1. α-Bi2Se3, La_Bi defect: r2SCAN+rVV10 lanthanum Bader net charge at a total defect charge of 0 1.82 e
2. LaF3(0001) facet, top La atom (originally bonded to 9 F) carrying 3 dmae (the surface has 3 F fewer; dmae = 2-dimethylaminoethoxide), 1.33 nm^2 surface supercell: r2SCAN+rVV10 (remark: a state may be metastable; crowded by its periodic images) La Bader charge 2.35 e, Σq_Bader over the ligands -2.11 e, Δz(La), outward positive 0.02 angstrom, minimum bond length of the La atom to the surface 2.41 angstrom, number of surface atoms still bonded to the La atom 7
3. bixbyite Dy2O3, La_Dy defect, substitutional site 8a, coordination number 6 with O ligands, mean bond length at the site 2.28 Å: r2SCAN (remark: this charge state isn't settled) lanthanum Bader net charge at a total defect charge of +2 2.12 e